Relaxed structures from a DFT study of C on O's site next to F on O's site in Al2O3 (R-3c)

They can include metastable forms, forms that only their symmetry keeps from distorting, and reference structures, such as a clean host or a free molecule. Many lattices were held, and may come from another functional. Learned potentials proposed many of the starting structures, and made any amorphous part.

A supercell with the defect (76 Al, 1 C, 1 F and 112 O atoms, charge +1, net moment 2 μB), relaxed in HSE06:
190
Lattice="4.7596 10.9917 -4.3321 7.1393 -9.6178 -4.3321 -11.8989 -1.374 -4.3321" pbc="T T T"
Al 0.004 0.002 -11.119
Al 0.009 -2.755 -10.599
Al -2.367 1.379 -10.594
Al 2.395 1.382 -10.605
O -3.11 -5.393 -9.751
O -3.12 -2.9 -9.779
O 1.655 -2.861 -9.752
O 4.043 -1.266 -9.75
O 1.491 -0.014 -9.778
O -0.702 1.261 -9.757
O -0.922 4.125 -9.751
O -0.926 -4.118 -9.746
O -0.725 -1.253 -9.746
O -3.266 -0.004 -9.73
O 6.215 0.003 -9.735
O 4.031 1.262 -9.741
O -3.1 2.857 -9.742
O 1.655 2.855 -9.749
O -3.109 5.384 -9.748
Al -2.407 -1.452 -9.015
Al -4.764 -5.498 -8.908
Al -0.001 -5.492 -8.903
Al 2.414 -1.395 -8.911
Al 7.139 -1.38 -8.911
Al -4.753 2.754 -8.905
Al 0.009 2.763 -8.917
Al 4.753 2.75 -8.89
Al -2.383 6.874 -8.909
Al 0.131 0.019 -8.521
Al -4.758 -8.239 -8.427
Al -2.383 -4.15 -8.439
Al 2.382 -4.127 -8.426
Al -4.744 -0.006 -8.412
Al 4.766 0.006 -8.418
Al 9.518 -0.002 -8.429
Al -2.381 4.138 -8.437
Al 2.385 4.114 -8.421
Al -4.755 8.242 -8.431
F -1.54 -0.003 -7.673
O -3.834 -9.617 -7.593
O -6.406 -8.357 -7.577
O -1.662 -8.349 -7.58
O -4.033 -6.755 -7.582
O 0.714 -6.746 -7.568
O -6.216 -5.493 -7.584
O -1.462 -5.488 -7.575
O 3.3 -5.492 -7.572
O -4.026 -4.23 -7.588
O 0.732 -4.232 -7.586
O 5.489 -4.234 -7.581
O -6.408 -2.632 -7.586
O -1.625 -2.598 -7.618
O 3.11 -2.636 -7.585
O 7.866 -2.641 -7.592
O -3.781 -1.397 -7.623
O 0.93 -1.36 -7.602
O 5.682 -1.376 -7.581
O 10.443 -1.373 -7.58
O -6.395 -0.114 -7.572
O 3.114 -0.113 -7.583
O 7.872 -0.114 -7.575
O -3.997 1.473 -7.561
O 0.741 1.484 -7.594
O 5.49 1.486 -7.567
O 10.25 1.485 -7.584
O -6.207 2.739 -7.577
O 3.306 2.748 -7.576
O 8.068 2.745 -7.566
O -1.445 2.763 -7.594
O -4.025 4.001 -7.577
O 0.732 4.008 -7.581
O 5.489 4.011 -7.563
O -6.409 5.605 -7.581
O -1.65 5.609 -7.583
O 3.109 5.605 -7.578
O -3.836 6.868 -7.584
O 0.922 6.866 -7.576
O -6.41 8.128 -7.589
O -1.654 8.133 -7.581
O -4.029 9.732 -7.588
Al 9.518 -2.761 -6.759
Al -7.138 -6.866 -6.744
Al -2.387 -6.866 -6.733
Al 2.356 -6.842 -6.703
Al -4.775 -2.755 -6.743
Al 4.758 -2.751 -6.739
Al 0.046 -2.749 -6.75
Al -7.144 1.37 -6.734
Al 2.393 1.374 -6.734
Al 7.141 1.371 -6.735
Al -2.369 1.499 -6.705
Al -4.755 5.495 -6.742
Al 0 5.498 -6.739
Al 4.761 5.498 -6.733
Al -2.385 9.613 -6.733
Al -4.761 -5.494 -6.26
Al -0.011 -5.494 -6.251
Al -2.36 -1.551 -6.258
Al -7.143 -1.373 -6.255
Al 2.392 -1.364 -6.255
Al 7.121 -1.385 -6.276
Al -9.522 2.743 -6.259
Al 0.026 2.762 -6.261
Al -2.375 6.866 -6.264
Al 2.378 6.868 -6.251
Al 7.139 6.872 -6.257
Al 2.373 -9.603 -6.21
Al 4.755 -5.492 -6.243
Al 4.77 2.749 -6.245
Al -4.784 2.751 -6.245
O -0.702 -1.495 -5.458
O 4.031 -9.728 -5.403
O 1.639 -8.122 -5.379
O 6.406 -8.133 -5.419
O -0.927 -6.868 -5.408
O 3.833 -6.858 -5.393
O -3.113 -5.619 -5.411
O 1.641 -5.6 -5.406
O 6.41 -5.609 -5.413
O -5.497 -4.012 -5.42
O -0.735 -4.003 -5.424
O 4.03 -4.006 -5.413
O -3.318 -2.814 -5.417
O 6.214 -2.751 -5.419
O -8.065 -2.748 -5.418
O 1.467 -2.747 -5.425
O -10.252 -1.488 -5.423
O -5.49 -1.49 -5.41
O 4.037 -1.482 -5.416
C -3.11 0.019 -5.425
O -7.872 0.115 -5.415
O 1.647 0.115 -5.42
O 6.427 0.111 -5.411
O -10.445 1.37 -5.42
O -5.71 1.395 -5.393
O -0.938 1.375 -5.444
O 3.843 1.374 -5.41
O -7.879 2.644 -5.411
O -3.124 2.646 -5.394
O 1.657 2.634 -5.416
O 6.431 2.63 -5.4
O -5.492 4.237 -5.413
O -0.73 4.228 -5.415
O 4.037 4.232 -5.407
O -3.302 5.495 -5.416
O 1.458 5.49 -5.415
O 6.22 5.498 -5.41
O -0.728 6.753 -5.418
O 4.03 6.756 -5.416
O 1.652 8.354 -5.414
O 6.409 8.357 -5.42
O 3.833 9.617 -5.421
Al 4.759 -8.239 -4.569
Al -2.378 -4.153 -4.553
Al 2.382 -4.12 -4.569
Al -9.523 -0.004 -4.583
Al -0.016 0.004 -4.583
Al 4.767 0.003 -4.571
Al -2.375 4.142 -4.558
Al 2.385 4.12 -4.571
Al 4.76 8.242 -4.582
Al -4.846 0.027 -4.491
Al 2.377 -6.871 -4.069
Al -4.766 -2.752 -4.086
Al 0.001 -2.752 -4.096
Al 4.758 -2.746 -4.093
Al -7.166 1.397 -4.084
Al 2.377 1.37 -4.089
Al 0.003 5.492 -4.094
Al 4.764 5.492 -4.09
Al -2.438 1.406 -3.995
O 0.921 -4.12 -3.251
O -1.656 -2.856 -3.261
O 3.106 -2.858 -3.252
O 0.717 -1.259 -3.26
O -1.475 0.004 -3.255
O 0.715 1.262 -3.26
O 0.923 4.119 -3.251
O 3.112 5.379 -3.251
O 3.107 -5.381 -3.242
O -4.053 -1.265 -3.224
O -6.244 0.015 -3.228
O 3.304 0.001 -3.25
O -4.071 1.291 -3.168
O -1.656 2.869 -3.236
O 3.108 2.856 -3.248
Al -2.391 -1.378 -2.407
Al 2.374 -1.373 -2.414
Al 0.003 2.749 -2.404
Al -0.003 -0.001 -1.929

A supercell with the defect (76 Al, 1 C, 1 F and 112 O atoms, charge +1), relaxed in HSE06:
190
Lattice="4.7596 10.9917 -4.3321 7.1393 -9.6178 -4.3321 -11.8989 -1.374 -4.3321" pbc="T T T"
Al 0.004 0 -11.121
Al 0.011 -2.756 -10.605
Al -2.366 1.373 -10.592
Al 2.399 1.379 -10.604
O -3.108 -5.395 -9.752
O -0.925 -4.119 -9.75
O -3.116 -2.897 -9.777
O 1.652 -2.861 -9.753
O -0.722 -1.257 -9.752
O 1.493 -0.018 -9.782
O -0.697 1.258 -9.764
O 1.659 2.851 -9.753
O -0.924 4.114 -9.752
O 4.043 -1.263 -9.75
O -3.263 -0.008 -9.72
O 6.213 0.006 -9.731
O 4.034 1.263 -9.739
O -3.103 2.841 -9.729
O -3.114 5.372 -9.748
Al -2.396 -1.45 -9.004
Al -4.764 -5.5 -8.909
Al 0.001 -5.494 -8.905
Al 2.415 -1.395 -8.912
Al 7.14 -1.374 -8.911
Al -4.758 2.768 -8.905
Al 0.012 2.756 -8.915
Al 4.756 2.751 -8.889
Al -2.392 6.86 -8.909
Al 0.134 0.021 -8.521
Al -4.758 -8.241 -8.428
Al -2.386 -4.152 -8.44
Al 2.377 -4.123 -8.423
Al -4.736 -0.01 -8.399
Al 4.769 0.009 -8.416
Al 9.514 0.001 -8.44
Al -2.373 4.124 -8.429
Al 2.39 4.11 -8.424
Al -4.754 8.239 -8.432
F -1.519 -0.009 -7.683
O -3.834 -9.619 -7.599
O -6.407 -8.362 -7.58
O -1.654 -8.353 -7.583
O -4.032 -6.761 -7.582
O 0.717 -6.745 -7.57
O -6.22 -5.5 -7.586
O -1.463 -5.491 -7.579
O 3.299 -5.477 -7.562
O -4.033 -4.239 -7.591
O 0.725 -4.228 -7.586
O 5.495 -4.218 -7.58
O -6.418 -2.642 -7.59
O -1.639 -2.604 -7.615
O 3.107 -2.633 -7.583
O 7.872 -2.636 -7.59
O -3.791 -1.406 -7.609
O 0.93 -1.359 -7.603
O 5.685 -1.372 -7.578
O 10.446 -1.37 -7.593
O -6.394 -0.124 -7.57
O 3.117 -0.113 -7.583
O 7.875 -0.111 -7.576
O 0.76 1.489 -7.606
O 5.496 1.489 -7.56
O 10.249 1.482 -7.591
O -6.188 2.729 -7.576
O 3.314 2.749 -7.575
O 8.068 2.742 -7.564
O -1.431 2.762 -7.59
O -4.023 3.985 -7.579
O 0.741 4.014 -7.58
O 5.494 4.011 -7.558
O -6.406 5.604 -7.583
O -1.653 5.603 -7.58
O 3.111 5.602 -7.579
O -3.842 6.861 -7.589
O 0.921 6.856 -7.571
O -6.413 8.129 -7.601
O -1.661 8.122 -7.579
O -4.027 9.729 -7.587
O -3.963 1.409 -7.46
Al 9.524 -2.759 -6.759
Al 0.031 -2.742 -6.753
Al -7.14 -6.871 -6.743
Al -2.383 -6.872 -6.736
Al 2.357 -6.842 -6.708
Al -4.796 -2.777 -6.739
Al 4.757 -2.743 -6.738
Al -7.134 1.362 -6.731
Al 2.401 1.374 -6.736
Al 7.146 1.368 -6.728
Al -4.754 5.489 -6.74
Al -0.001 5.502 -6.733
Al 4.76 5.499 -6.735
Al -2.383 9.61 -6.73
Al -2.302 1.496 -6.63
Al -4.761 -5.508 -6.26
Al -0.011 -5.492 -6.254
Al -7.152 -1.384 -6.254
Al 2.388 -1.362 -6.256
Al 7.125 -1.385 -6.273
Al -9.516 2.738 -6.257
Al 0.058 2.789 -6.262
Al -2.375 6.872 -6.266
Al 2.378 6.871 -6.251
Al 7.138 6.872 -6.262
Al 2.367 -9.601 -6.22
Al 4.752 -5.488 -6.241
Al -2.414 -1.577 -6.241
Al -4.761 2.74 -6.229
Al 4.777 2.749 -6.24
O -0.728 -1.49 -5.469
C -3.102 0.047 -5.471
O 3.829 9.635 -5.453
O 4.029 -9.726 -5.418
O 1.641 -8.122 -5.383
O 6.396 -8.144 -5.44
O -0.923 -6.868 -5.409
O 3.831 -6.858 -5.394
O -3.112 -5.631 -5.413
O 1.639 -5.6 -5.406
O 6.409 -5.612 -5.412
O -5.511 -4.037 -5.42
O -0.741 -4.003 -5.426
O 4.026 -4.003 -5.411
O -3.338 -2.858 -5.415
O -8.073 -2.759 -5.421
O 6.214 -2.752 -5.419
O 1.456 -2.739 -5.422
O -10.243 -1.487 -5.422
O -5.515 -1.527 -5.409
O 4.034 -1.482 -5.418
O -7.867 0.109 -5.415
O 1.648 0.118 -5.42
O 6.432 0.11 -5.407
O -10.447 1.367 -5.42
O -5.69 1.371 -5.387
O -0.858 1.442 -5.439
O 3.85 1.372 -5.409
O -7.866 2.637 -5.413
O 1.681 2.642 -5.415
O 6.444 2.631 -5.38
O -3.101 2.73 -5.385
O -5.488 4.235 -5.412
O 4.047 4.234 -5.402
O -0.714 4.252 -5.413
O -3.305 5.516 -5.415
O 1.469 5.496 -5.409
O 6.219 5.502 -5.41
O -0.725 6.763 -5.418
O 4.031 6.76 -5.42
O 1.654 8.359 -5.415
O 6.402 8.359 -5.429
Al 4.755 -8.241 -4.575
Al -2.381 -4.167 -4.553
Al 2.373 -4.118 -4.572
Al -9.515 -0.001 -4.579
Al -0.033 0.022 -4.605
Al 4.769 0 -4.571
Al 2.396 4.124 -4.566
Al -2.362 4.19 -4.556
Al 4.755 8.247 -4.591
Al -4.822 -0.041 -4.5
Al 2.379 -6.872 -4.071
Al -4.776 -2.779 -4.086
Al 4.753 -2.753 -4.096
Al -0.01 -2.748 -4.101
Al -7.146 1.386 -4.084
Al 2.375 1.369 -4.09
Al -2.474 1.494 -4.051
Al 0.016 5.5 -4.092
Al 4.771 5.492 -4.087
O -1.583 0.001 -3.407
O 0.916 -4.117 -3.254
O -1.665 -2.857 -3.266
O 3.099 -2.859 -3.255
O 0.692 -1.244 -3.261
O 3.298 -0.002 -3.25
O 0.701 1.254 -3.251
O 3.105 -5.384 -3.241
O -4.074 -1.289 -3.216
O -6.238 0.002 -3.229
O -4.073 1.293 -3.186
O -1.655 2.893 -3.233
O 3.113 2.852 -3.243
O 0.929 4.12 -3.249
O 3.121 5.378 -3.248
Al -2.407 -1.371 -2.43
Al 2.369 -1.377 -2.418
Al -0.001 2.754 -2.408
Al 0.026 0.005 -1.924
